Calculated properties

| compound | symmetry | case | functional | remark | lowest optical phonon frequency at Γ (imaginary shown as negative) [cm^-1] |
|---|---|---|---|---|---|
| NOSb | Cc | (001) plane strained biaxially by -0.5% | rev-vdW-DF2 | doubtful: it relaxed to a cell whose proportions differ from the given one's by over 8% | 167.7 |
| AlS (aluminum monosulfide) | P6_3/mmc | pressurized to 1.5 GPa | DFT-LDA | - | 41.17 |